bare Ru(0001) surface, (cyclopentadienyl)tris(dimethylamido)hafnium adsorbed on a full inhibitor layer of benzotriazole (bound by benzotriazole → C6H5N3*; 1.9 per nm²), less one molecule per cell,, 1.57 nm² cell / transition-state theory on optB88-vdW//r2SCAN+rVV10 (remark: not checked against measurements; with estimated vibrations) / kB T² d ln k_des/dT for molecular desorption at 250 °C 1.41 eV / base-10 logarithm of the rate constant for desorption of the intact molecule in s⁻¹ at 150 °C 7.1 / base-10 logarithm of the rate constant for desorption of the intact molecule in s⁻¹ at 250 °C 10.3 / base-10 logarithm of the rate constant for desorption of the intact molecule in s⁻¹ at 350 °C 12.4
CH2C(C)O(a) → CHC(C)O(a) + H(a) on the Mo(111) facet / harmonic transition-state theory on RPBE//rev-vdW-DF2 / log10 k_fwd (s⁻¹) at 200 °C 2.9 / log10 k_fwd (s⁻¹) at 300 °C 4.7 / log10 k_fwd (s⁻¹) at 400 °C 5.9 / base-10 logarithm of the per-site reverse rate constant in s⁻¹ at 300 °C and unit coverages 3.5
a free-standing (100) film of 8 cation layers cut from tetragonal (P42/nmc) HfO2, indexed on a 3.6 × 3.6 × 5.2 Å cell, with 1 × (O replaced by 2 F) on each face per 37 Å² cell / r2SCAN+rVV10 (remark: not checked against measurements; it may have no barrier to the lower form; rough, as the bare film leaves this phase; only metastable) / ΔE_rxn per O exchanged for 2 F (clean-slab reference, HF consumed, H2O formed, negative if favored) -2.343 eV
amorphous InGaZnO4 of low density (5.53 g/cm³), Zn atom (bonded to 4 O; 3.79 Å from the defect) at an O vacancy holding one H (charge -1; as H on metal; the missing O was bonded to 1 In, 1 Ga and 2 Zn; nearest metals Zn at 1.9 Å, Ga at 1.9 Å, In at 2.3 Å, Zn at 2.4 Å and Ga at 3.5 Å) / r2SCAN (remark: such values missed their lab check; a learned potential made the glass; it may ionize in a larger cell; metals trap two of the electrons, and in HSE06 such forms are almost never as stable as charge +1) / QCC C_Q for Zn-67 35.5 MHz / quadrupolar asymmetry 0.55
hydroxylated (101) face of α-cristobalite SiO2 with 4.9 OH nm⁻² present as single silanols, band of the Si-O stretch of O bonded to Hf and Si (one mode per cell) at the reacting site after the step O-H* + Hf(OMe)4 → O-Hf(OMe)3* + MeOH, 1.6 nm² cell / r2SCAN+rVV10 (remark: the product may have lower forms) / d_avg of the bonds involved in the stretching mode 1.603 Å / bond-parallel Cartesian force constant k∥ between the two bonded atoms 27.4 eV/Å² / contribution of the assigned motion to the band 47 %
C2H6* → 2 CH3* on the Si-terminated TiSi(210) surface (b < c < a) / r2SCAN+rVV10//rev-vdW-DF2 (remark: not checked against measurements) / reaction energy with each species adsorbed separately 0.45 eV
gas-phase reaction MoOCl4 + SiCl(OSiH3)3 → Mo(OSi(OSiH3)3)Cl5, second reactant: a molecular model of a chloride; surface modeled: silica / ωB97X-D3(BJ) / activation entropy at 298 K and 1 bar relative to the separated reactants on the singlet surface -231.0 J/(mol K) / ΔZPE‡ (singlet, relative to separated reactants) 4.9 kJ/mol
bare Cu(111), etch step CHF3(g) → CHF2 (on 1 Cu) + F (on 3 Cu) (CHF3 breaking its C-F bond), 0.88 nm² cell / RPBE//r2SCAN+rVV10 (remark: not checked against measurements) / forward activation barrier starting from the adsorbed reactant 1.95 eV / transition-state energy relative to the separated reactants 2.10 eV / reverse reaction barrier 0.85 eV / overall barrier height, max(Ej − Ei) for state j after state i 2.10 eV
orthorhombic Ir1 Sn1 Y1 in Pnma, r2SCAN structure, axes b < a < c / r2SCAN+SOC / Sharvin conductance per unit area through the (111) plane 0.417 ×10¹⁵ S/m²
mono-Br-terminated Si(100)-(2×1) (one Br bonded to each dimer atom), etch step Br2(g) → Br (held as an anion, near the surface but with no covalent bond to it) + Br (on its neighbour Si and the site's own Si), with the surface's Si-Si (the named bond) parted (the first reaction of Br2 near the Si-Si back bond of (*Si)2SiBr2; once the site has reacted with 1 Br2), 1.18 nm² cell / HSE06-D3(BJ)//r2SCAN+rVV10 (remark: r2SCAN+rVV10 missed its lab check on barriers; another bond may react more easily; includes the strain of a crowded layer; one ligand starts as a bridge to another atom) / forward activation barrier starting from the adsorbed reactant 1.59 eV / transition-state energy relative to the separated reactants 1.24 eV / reverse reaction barrier 0.36 eV / overall barrier height, max(Ej − Ei) for state j after state i 1.59 eV
the gas-phase reaction Ti(GeH3)(NMe2)3 → Ti(NMe2)3 + GeH3 / ωB97M(2)//PBE0-D3(BJ) (remark: not checked against measurements) / DH_298 (bond dissociation enthalpy) 257.8 kJ/mol